DFT results

Calculations on a random solid solution of AgGaS₁.₂₅Se₀.₇₅ [I-42d, No. 122] with r²SCAN yield a ΔHf of -0.59 eV per atom. Calculations on the (10-10) surface of Zr₆SnBi₂ [P-62m, No. 189] (outermost layer Zr, subsurface Bi) with r²SCAN yield a work function Φ of 3.64 eV.